Computed values

bare Si<sub>0.5</sub>Ge<sub>0.5</sub>(100) slab with surface dimers buckled in a p(2 × 2) pattern, C atom (in C2H5Zn; bonded to 2 H, C and Zn) of reacted ZnEt2 (split into C2H5Zn (on Ge) and C2H5 (on Si)), at a coverage of 0.82/nm² by r²SCAN+rVV10 (remark: one random arrangement of the alloy; other products may be lower) → bond length C-H 1.09 Å, bond length C-C 1.53 Å, bond length C-Zn 1.94 Å, height above the adsorbate-free surface's top heavy atom 2.8 Å
Mo(CH<sub>2</sub>CHCH<sub>2</sub>)<sub>4</sub> adsorbed on O-precovered Mo(110) with 11.4 O atoms per nm², 1.75 nm² surface supercell by RPBE//rev-vdW-DF2 (remark: the same calculation in rev-vdW-DF2 missed its lab check on clean surfaces; the layer has a lower arrangement that the search missed) → adsorption energy (negative if bound) 0.61 eV
Si-substituted GaAlAs<sub>2</sub> (P-4m2, 12.5% of the Ga sublattice, dopant concentration 1.4×10²¹ cm⁻³), neutral dopants arranged periodically in an ordered alloy, fixed undoped r2SCAN cell, without spin-orbit interaction by DFT-r2SCAN (remark: not checked against measurements; the sampled k-points may miss some valleys) → Fermi level above the conduction band edge (undoped host with as many electrons in jellium) 0.548 eV
TiAlN<sub>2</sub> in I4<sub>1</sub>/amd, gallium on the nitrogen site (Ga<sub>N</sub>), alloy with an ordered atomic arrangement by RPBE on r²SCAN geometries (remark: not checked against measurements) → solution energy (against bulk Ga and N2) 8.59 eV
dissociative electron attachment to gas-phase Se(CF<sub>3</sub>)<sub>2</sub> forming CF<sub>3</sub>⁻ and Se(CF<sub>3</sub>) by CCSD(T)//ωB97X-D3(BJ) (remark: not checked against measurements) → thermochemical threshold energy at 0 K 0.93 eV
baddeleyite (zirconium(IV) oxide), titanium-gallium pair (Ti<sub>Zr</sub>–Ga<sub>Zr</sub>), charge -1, atom: O with 1 Ti at 1.99 Å, 2 Zr at 2.15 to 2.21 Å and 1 Ga at 2.47 Å, 2.0 Å from the defect by PBEsol ΔSCF on r²SCAN geometries (remark: such values missed their lab check) → core-level O 1s binding-energy shift (relative to the same site in the perfect crystal) -0.57 eV, core-level O 1s binding-energy shift (relative to the mean over O's sites in the perfect crystal) -0.35 eV
gaseous SnH2(OMe), name: dihydrido(methoxo)tin by binary-encounter-Bethe (BEB) theory on G0W0 levels//ωB97X-D3(BJ) (remark: not checked against measurements) → electron energy at the peak of the ionization cross section 68 eV
the product complex of the gas-phase ligand exchange ReF6 + Al(CH3)2Cl → ReClF5 + Al(CH3)2F, doublet by PW6B95-D3(BJ)//ωB97X-D3(BJ) (remark: not checked against measurements; strong spin-orbit coupling is left out) → enthalpy at 298 K relative to the separated reactants -76.6 kJ/mol